DFT results

* Rh7Ag in Fm-3m: optB86b-vdW calculated E$_{g}$ 0.0 eV
* trigonal Sn$_{4}$SiS$_{4}$Se$_{6}$ in P3m1: TASK calculated direct band gap 1.542 eV
* BaGe6 in Cmcm: vdW-DF2 density of states within about 0.4 eV of the Fermi energy 0.270 states/eV per atom
* cubic CoRhAl in F-43m: SOGGA density of states within about 0.2 eV of the Fermi energy 0.860 states/eV per atom, average Fermi velocity 3.092 10⁵ m/s, electron spin polarization in an energy window around E$_{F}$ -59.66 %, largest on-site spin moment 1.720 μB
* monoclinic Li$_{3}$NbS$_{2}$Se$_{2}$ in Cc, Cc order with 53% unlike pairs: DFT-HSE06 (remark: doubtful: a label or description may not fit the structure that was computed) energy relative to the ordered Cmm2 structure 0.930 meV atom⁻¹
* tetragonal Hf$_{3}$Sb$_{4}$ in I4/mmm: DFT-r2SCAN formation enthalpy -0.4 eV per atom
* Cu6Sn in R-3m, +1.5% biaxial strain in the (10-10) plane: DFT-HSE06 density of states within about 0.2 eV of the Fermi energy 0.223 states/eV per atom
* C4Cl3CoO4Pb in R3, on the lattice of C4Cl3CoO4Sn: HSE06+D3 lowest Γ-point phonon frequency excluding acoustic modes (imaginary reported as negative) 40.62 cm-1
* rhombohedral C$_{3}$H$_{12}$GaN in R3m, at 8 GPa: rVV10 lowest Γ-point phonon frequency excluding acoustic modes (imaginary reported as negative) -276.6 cm-1
* monoclinic In$_{4}$CuO$_{7}$ in C2/m, at 16 GPa: DFT-PBEsol average volume per atom 11 Å^3/atom
* orthorhombic RuWO$_{5}$ in Amm2, -0.75% biaxial strain in the (100) plane: DFT-r2SCAN average volume per atom 13 Å^3/atom
* monoclinic CdAlGaS$_{2}$Te$_{2}$ in C2: AM05 (remark: doubtful: it includes the strain energy of another functional's geometry) formation enthalpy -0.5 eV per atom